1. (11-20)-oriented Co₃NiCu₂ surface (No. 187), 3.7-Å-thick slab: GGA-PBEsol density of states within about 0.2 eV of the Fermi level 1.076 states/eV per atom, largest spin moment on one atom 1.904 μB
2. (100)-oriented LaAg₂Al₂ surface (No. 129), 13.2-Å-thick slab: r²SCAN+D3(BJ)-ATM density of states within about 0.2 eV of the Fermi level 0.656 states/eV per atom
3. (010)-oriented La₂PtGa surface (No. 11), 8.6-Å-thick slab: HSE06 density of states within about 0.2 eV of the Fermi level 0.850 states/eV per atom
4. Mg2ScSn3, (100) film, about 9 Å thick ({110} on the underlying tetragonal axes), with In for the outermost Mg: HSE06 density of states within about 0.2 eV of the Fermi level 0.460 states/eV per atom
5. (10-10)-oriented Ba₂SrAu₆ surface (No. 191), 21.4-Å-thick slab: GGA-PBEsol density of states within about 0.2 eV of the Fermi level 0.311 states/eV per atom
6. CaRuB (P4/nmm), (101) surface, 10.6 Å film: HSE06 density of states within about 0.2 eV of the Fermi level 0.344 states/eV per atom
7. (001)-oriented lutetium dodecaboride surface (No. 225), 3.7-Å-thick slab: r²SCAN density of states within about 0.2 eV of the Fermi level 0.298 states/eV per atom
8. (010)-oriented Mg₂PdAu₆ surface (No. 12), 7.9-Å-thick slab: rev-vdW-DF2 (remark: doubtful) density of states within about 0.2 eV of the Fermi level 0.350 states/eV per atom
9. (100)-oriented MgLaIrSi₂ surface (No. 119), 6.2-Å-thick slab: HSE06 density of states within about 0.2 eV of the Fermi level 0.364 states/eV per atom
10. (100)-oriented Pd₄AuIn surface (No. 12), 12.6-Å-thick slab: GGA-PBEsol density of states within about 0.2 eV of the Fermi level 0.605 states/eV per atom
11. Mg4Ag3Ge (R-3m), (11-20) surface, 11.6 Å film: GGA-PBEsol density of states within about 0.2 eV of the Fermi level 0.361 states/eV per atom
12. (11-20)-oriented Ti₂GaC surface (No. 160), 9.1-Å-thick slab: HSE06 density of states within about 0.2 eV of the Fermi level 0.473 states/eV per atom